DFT results

crystal & symmetry & system & functional & remark & result \\
\hline
MgInAlO$_4$ & R3m, No. 160 & external pressure of 1.5 GPa & RPBE & - & theoretical energy band gap 2.80 eV \\
W3Mo5 & C2/m & +2.25% shear strain between [001] and [010] & EAM (force field) & - & E$_{strain}$ 3.537 meV per atom; shear stress 3.182 GPa \\
In$_4$GaP$_4$As & Cm, No. 8 & ε$_{biax}$ = +1% in the (001) plane & PBEsol & - & hole eff. mass (directional harmonic avg.) 0.092 m₀; E$_{strain}$ 1.471 meV per atom; direction-averaged in-plane stress σ$_{ip}$ (positive for tension) 0.972 GPa \\
ZrMoRu2N2 & P4mm & at 4 GPa & MACE-MPA-0 (machine-learned potential) & doubtful: it relaxed to a cell whose proportions differ from the given one's by over 8% & volume 12.7 Å^3/atom \\